| formula | space group | system | theory | remark | result | measured |
|---|---|---|---|---|---|---|
| K4PtO5 | C2 | (11-1) surface | r2SCAN | perhaps lowered by a distortion | surface energy 0.32 J/m2 | - |
| LaNi9Ge4 | I4/mcm | - | r2SCAN | - | shear modulus 52 GPa; Young's modulus 141 GPa | - |
| CsSmMgSe3 | Cmcm | - | r2SCAN | 4f moments left out | net magnetic moment 0.00 μB/atom | - |
| TiAl2Si (titanium aluminum silicide) | P42/mmc | (112) facet | BEEF-vdW, on RPBE's structures | - | adsorption energy of H by BEEF-vdW -0.36 eV; adsorption energy of N by BEEF-vdW -1.56 eV; adsorption energy of H less that of N by BEEF-vdW 1.20 eV | - |
| Hf2O2SeS | P21 | N replacing O (N_O) | the study of a defect (r2SCAN, along one configuration coordinate) | - | room-temperature width of the acceptor's emission band 0.41 eV; defect's Huang-Rhys factor 16.6 | - |
| VAgTeO6 | P-31c | - | r2SCAN | - | net magnetic moment 0.00 μB/atom | - |
| magnesium sulfide (MgS) | P4 | - | r2SCAN | - | formation energy -1.64 eV/atom | MgS (Fm-3m): formation enthalpy -346 kJ/mol (298.15 K) |
| La2PtC (lanthanum platinum carbide) | Cmcm | (021) facet | r2SCAN | - | surface energy 0.77 J/m2 | - |